{"compound": "the reaction HCOOH* → HCOO* + H* on Mo(110) precovered with 2.3 (Cp) per nm²", "system": "1.75 nm² cell", "method": "r²SCAN+rVV10//rev-vdW-DF2", "remark": "the same calculation in rev-vdW-DF2 missed its lab check on clean surfaces' barriers; any barrier to entering the layer is left out", "E_TS relative to the gas-phase reactant [eV]": -1.43}
{"compound": "reaction Ru(PhEt)(chd)* → Ru(chd)* + PhEt* on Ru(0001) precovered with 1.3 PhEt per nm²", "system": "1.59 nm² cell, PhEt: ethylbenzene, chd: 1,3-cyclohexadiene", "method": "optB88-vdW//rev-vdW-DF2", "remark": "the same calculation in rev-vdW-DF2 missed its lab check on clean surfaces' barriers; any barrier to entering the layer is left out; the saddle is mainly another motion than the bond's breaking", "E_TS relative to the gas-phase reactant [eV]": -0.31}